CaSnGe4Te6 [Cm, No. 8] was studied in rev-vdW-DF2, where its volumetric mass density equals 5.69 g cm⁻³ and its energy relative to competing phases equals 44 meV atom⁻¹.
Within r2SCAN+U, α-sodium manganese(III) oxide [C2/m, No. 12] is found to have a volumetric mass density of 4.23 g cm⁻³ and an energy relative to competing phases of -70 meV atom⁻¹. Measurements on NaMnO2 (β, Pmmn) find a density of 4.2 g/cm³.
Mg4ScO4N [Pmmn, No. 59] was studied in DFT (r2SCAN), where its volumetric mass density equals 3.72 g cm⁻³ and its crystal binding energy relative to isolated atoms equals 5.47 eV per atom.
NaLuTi2O6 [Pmn2_1, No. 31] was studied in DFT (r2SCAN), where its volumetric mass density equals 6.01 g cm⁻³, its energy relative to competing phases equals 1 meV atom⁻¹ and its crystal binding energy relative to isolated atoms equals 6.48 eV per atom.
Within DFT (r2SCAN), AgS2 [Pnnm, No. 58] is found to have a volumetric mass density of 4.73 g cm⁻³, an energy relative to competing phases of -16 meV atom⁻¹, a crystal binding energy relative to isolated atoms of 3.00 eV per atom and a density of states at the Fermi energy of 0.42 per eV per atom.
La6IrCu [Amm2] was studied in DFT (r2SCAN), where its volumetric mass density equals 7.14 g cm⁻³, its energy relative to competing phases equals 37 meV atom⁻¹, its crystal binding energy relative to isolated atoms equals 4.60 eV per atom and its density of states at the Fermi energy equals 1.16 per eV per atom.
Within DFT (r2SCAN), KSmHf2O6 [Pmc2_1, No. 26] (spin-restricted) is found to have a volumetric mass density of 8.00 g cm⁻³.
Within DFT (r2SCAN), Zr4NiSi [P4/mcc] is found to have a volumetric mass density of 6.59 g cm⁻³, an energy relative to competing phases of 43 meV atom⁻¹, a crystal binding energy relative to isolated atoms of 5.87 eV per atom and a density of states at the Fermi energy of 0.76 per eV per atom.
titanium monoarsenide [Fm-3m, No. 225] was studied in DFT (r2SCAN), where its volumetric mass density equals 5.89 g cm⁻³ and its crystal binding energy relative to isolated atoms equals 4.73 eV per atom.
Within DFT (r2SCAN), MgPtGa [Pnma] is found to have a volumetric mass density of 9.53 g cm⁻³, an energy relative to competing phases of -27 meV atom⁻¹, a crystal binding energy relative to isolated atoms of 4.19 eV per atom and a density of states at the Fermi energy of 0.31 per eV per atom.
Li8BaCd [C2/m, No. 12] was studied in r2SCAN+rVV10, where its volumetric mass density equals 2.05 g cm⁻³, its energy relative to competing phases equals 39 meV atom⁻¹, its crystal binding energy relative to isolated atoms equals 1.68 eV per atom and its density of states at the Fermi energy equals 0.45 per eV per atom.
Within DFT (r2SCAN), Sb3AsO6 [P-1] is found to have a volumetric mass density of 4.95 g cm⁻³, an energy relative to competing phases of 17 meV atom⁻¹ and a crystal binding energy relative to isolated atoms of 4.12 eV per atom.
Within DFT (r2SCAN), SmMgCuAs2 [P3m1] is found to have a volumetric mass density of 5.88 g cm⁻³ and an energy relative to competing phases of 37 meV atom⁻¹.
MoSi2-type Zr2Pd [I4/mmm] was studied in DFT (r2SCAN), where its volumetric mass density equals 7.97 g cm⁻³, its energy relative to competing phases equals -40 meV atom⁻¹ and its density of states at the Fermi energy equals 0.62 per eV per atom. As measured, Zr2Pd (amorphous) has a density of 7.97 g/cm³ (melt-spun metallic glass, nominal composition).
Pd2PtTl3 [Cccm, No. 66] was studied in DFT (r2SCAN), where its volumetric mass density equals 13.02 g cm⁻³, its energy relative to competing phases equals -1 meV atom⁻¹, its crystal binding energy relative to isolated atoms equals 3.58 eV per atom and its density of states at the Fermi energy equals 0.40 per eV per atom.
Within DFT (r2SCAN), PtSi [P213] is found to have a volumetric mass density of 12.35 g cm⁻³, an energy relative to competing phases of 237 meV atom⁻¹, a crystal binding energy relative to isolated atoms of 5.63 eV per atom and a density of states at the Fermi energy of 0.11 per eV per atom. Measurements on PtSi (MnP type, Pnma) find a density of 12.394 g/cm³ (X-ray density).